Crystal, Symmetry, System, Method, Remark, ⁹¹Zr hyperfine interaction tensor eigenvalue closest to zero [MHz], ⁹¹Zr principal hyperfine coupling constant of intermediate magnitude [MHz], Largest-magnitude principal value of the ⁹¹Zr hyperfine tensor [MHz]
monoclinic ZrO2, -, "defect pair of an oxygen interstitial and chlorine at the oxygen position, charge -2, spin 1/2, on the O site with 3 Zr at a mean 2.09 Å, about C1 symmetry, nucleus: Zr with 7 O at 2.05 to 2.21 Å, 3.38 Å from the atom with the most spin", HSE06, "hardly checked against measurements for such a metal; much of the isotropic part may be the PAW potential's error; the isotropic part is numerically unsure by about 3 MHz; the orbital term is left out, and may be large; the isotropic part lacks core polarization", -4.48, -6.07, -6.62
HfZrO4, Pc, "Al on Hf's site next to Ga on Hf's site, polar orthorhombic phase, Hf and Zr in alternate (001) planes, charge -1, spin 1/2, about C1 symmetry, nucleus: Zr with 7 O at 2.02 to 2.31 Å, 2.22 Å from the atom with the most spin", HSE06, this charge is never the stable one; the isotropic part is numerically unsure by about 3 MHz; the isotropic part lacks core polarization, 5.44, 6.69, 7.28